We ran r²SCAN+rVV10 on the 119Sn Mössbauer spectrum of La4SnAs2Te (P2/m) and found that its chemical isomer shift of tin relative to SnO2 or CaSnO3 is 2.07 mm/s, its nuclear quadrupole splitting of Sn is -0.75 mm/s, its Sn-site V_zz is 8.79 ×10²¹ V/m² and its quadrupole asymmetry parameter for tin is 0.42.

When the 119Sn Mössbauer spectrum of La2MgSn2 (P4/mbm) is calculated with r2SCAN, the chemical isomer shift of tin relative to SnO2 or CaSnO3 is 1.91 mm/s, the nuclear quadrupole splitting of Sn is 1.48 mm/s, the Sn-site V_zz is -15.8 ×10²¹ V/m² and the quadrupole asymmetry parameter for tin is 0.90.

When the 119Sn Mössbauer spectrum of rubidium tin fluoride (Rb6SnF12) (R-3) is calculated with r2SCAN, the chemical isomer shift of tin relative to SnO2 or CaSnO3 is -0.26 mm/s, the nuclear quadrupole splitting of Sn is -0.22 mm/s, the Sn-site V_zz is 2.70 ×10²¹ V/m² and the quadrupole asymmetry parameter for tin is 0.00.

We ran r2SCAN on the 119Sn Mössbauer spectrum of Zr3Ti2Sn3 (P63/mcm) and found that its chemical isomer shift of tin relative to SnO2 or CaSnO3 is 1.66 mm/s, its nuclear quadrupole splitting of Sn is -0.97 mm/s, its Sn-site V_zz is 11.6 ×10²¹ V/m² and its quadrupole asymmetry parameter for tin is 0.25.

We ran r2SCAN on the 119Sn Mössbauer spectrum of intermetallic Au2ZrSn (P4/mmm) and found that its chemical isomer shift of tin relative to SnO2 or CaSnO3 is 1.95 mm/s, its nuclear quadrupole splitting of Sn is -2.02 mm/s, its Sn-site V_zz is 24.3 ×10²¹ V/m² and its quadrupole asymmetry parameter for tin is 0.00.

We ran r2SCAN on the 119Sn Mössbauer spectrum of tetragonal strontium stannate and found that its chemical isomer shift of tin relative to SnO2 or CaSnO3 is 0.01 mm/s, its nuclear quadrupole splitting of Sn is -0.12 mm/s, its Sn-site V_zz is 1.50 ×10²¹ V/m² and its quadrupole asymmetry parameter for tin is 0.00.

When the 119Sn Mössbauer spectrum of intermetallic Ca2Cu2Sn (Immm) is calculated with r2SCAN, the chemical isomer shift of tin relative to SnO2 or CaSnO3 is 1.67 mm/s, the nuclear quadrupole splitting of Sn is -0.31 mm/s, the Sn-site V_zz is 3.71 ×10²¹ V/m² and the quadrupole asymmetry parameter for tin is 0.19.

We ran r2SCAN on the 119Sn Mössbauer spectrum of intermetallic Pd2Pt2Sn (C2/m) and found that its chemical isomer shift of tin relative to SnO2 or CaSnO3 is 1.23 mm/s, its nuclear quadrupole splitting of Sn is 0.23 mm/s, its Sn-site V_zz is -2.77 ×10²¹ V/m² and its quadrupole asymmetry parameter for tin is 0.07.